First-principles data

We ran r2SCAN on AgS₂Sc (space group R-3m) and found that its crystal density is 4.63 g/cm^3, its decomposition energy (negative if stable) is 29 meV atom⁻¹ and its cohesive energy per atom is 4.60 eV per atom.
We ran r2SCAN on As₂Ca₃O₆ (space group R-3) and found that its crystal density is 3.96 g/cm^3, its decomposition energy (negative if stable) is -13 meV atom⁻¹ and its cohesive energy per atom is 5.10 eV per atom.